When brittle cleavage along a (10-10) sheet of Sn solutes occupying Al lattice sites in AlN (space group #186) (wurtzite structure, 1.62 Sn per nm² or 1 per 4 primitive cells of the plane, neutral cell, cut between atomic planes 1.79 Å apart, with Al and N outermost on both sides) is calculated with HSE06 on r2SCAN geometries (remark: not checked against measurements; may depend on the slab's thickness), the change in the relaxed work of separation per Sn atom (its segregation energy from the crystal to the new surface, negative if it embrittles) is -3.21 eV, the relative change in the relaxed work of separation (from the pure crystal's) is -17.8 % and the relaxed work of separation (both faces together) is 3.84 J/m².